Calculations on Na2CaBiH [P4/mmm] with r²SCAN yield a DOS effective mass md* of the conduction band of 0.80 m_e, a CB effective density of states at 300 K of 1.8e+19 per cm³, an energy separation between the two lowest conduction bands of 0.00 eV, an effective mass of a hole (m*h) of 0.41 m_e, a hole density-of-states effective mass of 0.54 m_e and an effective density of states in the valence band at 300 K of 9.8e+18 per cm³.
Calculations on C6H5F [P43212] with r2SCAN+rVV10 yield an electron effective mass of 3.50 m_e.
Calculations on SnRb2Br2Cl4 [I4/mmm, No. 139] with r²SCAN yield a r2SCAN band gap without spin-orbit coupling of 2.32 eV.
With r²SCAN, we obtain for GaPd6Ba2Si [C2/m, No. 12] a reflectivity for light of wavelength 450 nm of 53 %, a reflectivity for light of wavelength 550 nm of 51 %, a reflectivity for light of wavelength 633 nm of 48 % and a reflectivity for light of wavelength 650 nm of 49 %.
Calculations on NpSc3Li4Se8 [R-3m, No. 166] with r2SCAN shifted to the HSE06 gap yield a static index of refraction (electronic only) of 2.65, a high-frequency dielectric constant of 7.02, an index of refraction at 589 nm of 3.03, a birefringence Δn at long wavelengths of 0.336, a birefringence Δn at 589 nm of 0.664 and a photon energy hν at the 1 per micron onset of direct absorption of 1.57 eV.
Calculations on Mo5Nb6Ti [Cmmm, No. 65] with r²SCAN yield a reflectivity for light of wavelength 450 nm of 58 %, a reflectivity for light of wavelength 550 nm of 57 %, a reflectivity for light of wavelength 633 nm of 58 % and a reflectivity for light of wavelength 650 nm of 58 %.
Calculations on IrSrKH6 [F-43m, No. 216] with HSE yield a theoretical energy gap of 4.58 eV.
Calculations on CuIrRhZr [Pmmm, No. 47] with r²SCAN yield a n(Cu 3d) per atom summed over filled states of 9.7 and an EF-referenced center of mass of the occupied Cu 3d partial DOS of -2.81 eV.
Calculations on Al2NbHf [P4/mmm, No. 123] with r²SCAN yield an average Hf Bader charge of 0.89 e, an average Nb Bader charge of -0.17 e and an average Al Bader charge of -0.36 e.
Calculations on MgNa6H8 [Fm-3m, No. 225] with r2SCAN shifted to the HSE06 gap yield a static index of refraction (electronic only) of 1.64, a high-frequency dielectric constant of 2.69, an index of refraction at 589 nm of 1.68, a reciprocal dispersive power of 21, a photon energy hν at the 1 per micron onset of direct absorption of 4.96 eV and a theoretical absorption edge offset above Eg of 0.31 eV.
Calculations on MnCrV [P4mm, No. 99] with r²SCAN yield a magnetic moment per atom of 0.07 μB per atom.
With r²SCAN, we obtain for Al4NiEuSi2 [P4/mmm, No. 123] a n(Eu 5d) per atom summed over filled states of 1.9, an EF-referenced center of mass of the occupied Eu 5d partial DOS of -4.02 eV, a n(Eu 4f) per atom summed over filled states of 6.8, an EF-referenced center of mass of the occupied Eu 4f partial DOS of -0.74 eV, a n(Ni 3d) per atom summed over filled states of 8.9 and an EF-referenced center of mass of the occupied Ni 3d partial DOS of -2.98 eV.
Calculations on DySr2NaF8 [I-4m2, No. 119] with r²SCAN yield a VB1–VB2 splitting of 0.04 eV.
Calculations on Ru5NiNb4 [C2/m, No. 12] with r²SCAN yield an average Nb Bader charge of 1.24 e, an average Ni Bader charge of -0.49 e and an average Ru Bader charge of -0.90 e.
Calculations on CoZnCa4Si4O14 [P-4, No. 81] with r2SCAN+U yield a depth of the opposite-spin VBM below the overall VBM of 0.82 eV and an onset of opposite-spin states above the bottom of the conduction band of 0.05 eV.
With HSE, we obtain for BeCs2Te2 [Ibam, No. 72] a theoretical minimum direct band gap of 3.33 eV, a theoretical band gap including spin-orbit coupling of 3.13 eV and a theoretical spin-orbit-corrected direct band-gap energy of 3.22 eV.
Calculations on PaGaS4 [I4_1/amd, No. 141] with r²SCAN yield a mn* parallel to the (001) plane of 3.1 m_e and a conduction-band effective mass along c of 0.50 m_e.
Calculations on Al4Ga4Mn4Y [I4/mmm, No. 139] with r²SCAN yield a cell volume per atom of 15.6 Å3/atom.
Calculations on Zn5Y6Ge [Cmmm, No. 65] with r²SCAN yield an ε2 at 3 eV excluding the intraband (Drude) term of 13 and an ε2 at 5 eV excluding the intraband (Drude) term of 5.2.
Calculations on TiZr5N6 [C2/m, No. 12] with r²SCAN yield a DOS at EF of 0.36 per eV per atom.
Calculations on CsAg2Sc3Se6 [C2/m] with r2SCAN+rVV10 yield an average Cs Bader charge of 0.83 e, an average Ag Bader charge of 0.22 e, an average Sc Bader charge of 1.80 e and an average Se Bader charge of -1.11 e.
With r²SCAN, we obtain for AuBa2Si3 [Fmmm, No. 69] a nearest-neighbour Si–Si distance of 2.39 Å, a nearest-neighbour Au–Si distance of 2.51 Å, a nearest-neighbour Ba–Si distance of 3.44 Å and a nearest-neighbour Ba–Au distance of 3.52 Å.
Calculations on Ti4P3 [I-43d, No. 220] with r²SCAN yield a C_abs/V of a small sphere in water (400–700 nm) of 17 μm²/μm³ and a C_abs/V of a small sphere in water (700–1350 nm) of 4.4 μm²/μm³.
With r2SCAN+U, we obtain for MgV2(PO4)2 [C2/c] a distance to the convex hull of 67 meV per atom and a ρ of 3.57 g/cm^3.